Simulation summary

C$_{7}$H$_{8}$O$_{2}$S [P-1] by r²SCAN+D3(BJ) -> energy of formation -0.26 eV per atom
Ag$_{2}$AsScSe$_{4}$ [Imma] by hybrid DFT (HSE06) (remark: doubtful: it includes the strain energy of another functional's geometry) -> energy of formation -0.67 eV per atom
Rh3Al4 [R-3m] by RPA@r²SCAN -> energy of formation -0.91 eV per atom
CdHg$_{2}$Te$_{3}$ [P-3m1] by DFT (r2SCAN) -> energy of formation -0.16 eV per atom
hexagonal ZrO [P-62m] by DFT (LDA) (remark: doubtful: it includes the strain energy of another functional's geometry) -> energy of formation -3.09 eV per atom
MgTi4Ag2Zn [R-3m] by PET-OMat-S (machine-learned potential) -> energy of formation 0.09 eV per atom
Rb$_2$LiAlH$_6$ [Fm-3m] by RPA@r²SCAN -> energy of formation -0.35 eV per atom
Ag$_{2}$Al$_{3}$Cu [P3m1] by MACE-MPA-0 (machine-learned potential) -> energy of formation -0.02 eV per atom
PbMg4SSe4 [R3m] by hybrid DFT (HSE06) (remark: doubtful: it includes the strain energy of another functional's geometry) -> energy of formation -1.23 eV per atom
ordered YSc$_{0.5}$Al$_{0.5}$N$_{2}$ [I-4m2] by PET-MAD-S 1.6 (machine-learned potential) -> energy of formation -1.71 eV per atom
IrZr$_{2}$ [I4/mcm] by DFT (r2SCAN) -> energy of formation -0.76 eV per atom
AlAs$_{4}$Ga$_{6}$N$_{3}$ [Imm2] by DFT (r2SCAN) -> energy of formation -0.29 eV per atom